Simulation summary

Q: What does RPBE//r2SCAN+rVV10 give for the reaction H(g) → H(surface) on Ge(111):H (one H atop each top-layer Ge atom) at an added H coverage of 1.6 per nm² (surface area of 1.25 nm² per cell) (remark: r2SCAN+rVV10 missed its lab check on metals; a rebuilt layer, which a real surface needn't reach)?
A: The mean reaction energy (from zero up to this coverage) is -1.86 eV.

Q: What does HSE06//r2SCAN+rVV10 give for the reaction 1/2 Cl2(g) → Cl(surface) on initially bare GaN(10-10), after adsorbing 2.0 Cl per nm² (0.99 nm² cell) (remark: not checked against measurements)?
A: The mean reaction energy (from zero up to this coverage) is -1.44 eV.

Q: What does RPA@PBEsol//r2SCAN+rVV10 give for the reaction HF(g) → HF(surface, split or whole) on monolayer-H-terminated 4H-SiC(000$\bar{1}$), one H per surface C atom, after adsorbing 1.0 HF per nm² (surface area of 0.98 nm² per cell) (remark: r2SCAN+rVV10 missed its lab check on metals; a rebuilt layer, which a real surface needn't reach; on the hexagonally stacked one of this polytype's two terraces)?
A: The mean reaction energy (from zero up to this coverage) is -0.72 eV.